Computed values

formula, symmetry, functional, result
BaCu6P2, P4/mmm, r2SCAN+rVV10, density 6.80 g/cc; signed distance to the hull of all other phases (positive above) 3 meV atom⁻¹; crystal binding energy relative to isolated atoms 4.17 eV/atom; DOS at the Fermi level 0.30 per eV per atom
Ni2SnU2, P4/mbm, r²SCAN, E_form -0.3 eV/atom
AgBO2, I-42d, HSE06, calculated VBM–CBM gap 2.9 eV
MoClF2, Imma, r²SCAN, weak ferromagnetic magnetization μ_0M 14.0 mT